We ran rVV10 on GaAlS₂ in P-6m2, No. 187 and found that its effective mass of electrons is 0.61 mₑ.